Crystal, Space group, System, Theory, Remark, Result
CoPd2PtTe6, #148, at 0.5 GPa, DFT-r2SCAN, doubtful, density of states within about 0.2 eV of the Fermi level 0.463 states/eV per atom
Fe2PtNiN, #123, at 15 GPa, DFT-r2SCAN, -, density of states within about 0.2 eV of the Fermi level 0.529 states/eV per atom; spin polarisation near the Fermi level -68.58 %; largest spin moment on one atom 2.767 μB; orbital moment of the most magnetic element 0.042 μB
Co3Cd2, P4/mmm, -, DFT-PBEsol, -, density of states within about 0.2 eV of the Fermi level 1.621 states/eV per atom; spin polarisation near the Fermi level -79.46 %; largest spin moment on one atom 1.799 μB
BaSrScTiO6, #216, -, DFT-HSE06, -, density of states within about 0.2 eV of the Fermi level 0.451 states/eV per atom
Sr2Au6Sn, #12, -, WC, -, density of states within about 0.2 eV of the Fermi level 0.298 states/eV per atom
Ca2CrO4, #139, -, LAK, -, density of states within about 0.2 eV of the Fermi level 0.349 states/eV per atom; spin polarisation near the Fermi level 100 %; largest spin moment on one atom 2.011 μB
CaIrSiSn, #36, at 2 GPa, r²SCAN+SOC, -, density of states within about 0.2 eV of the Fermi level 0.302 states/eV per atom
Ba2IrO6, #225, +3% biaxial strain in the (110) plane, DFT-r2SCAN, -, "density of states within about 0.2 eV of the Fermi level 0.666 states/eV per atom; energy relative to the unstrained cell 8.182 meV/atom; mean in-plane stress, positive in tension 2.789 GPa"
Ni5SnSb, #123, -, optPBE-vdW, -, density of states within about 0.2 eV of the Fermi level 0.560 states/eV per atom
Sc2Te, #164, on the lattice of Sc2Se, vdW-DF3-opt1, -, density of states within about 0.2 eV of the Fermi level 1.023 states/eV per atom
Pt2NiSi2, #156, -, DFT-r2SCAN, -, density of states within about 0.2 eV of the Fermi level 0.611 states/eV per atom
CeCu2Si2, #139, -, DFT (LDA), -, density of states within about 0.2 eV of the Fermi level 1.281 states/eV per atom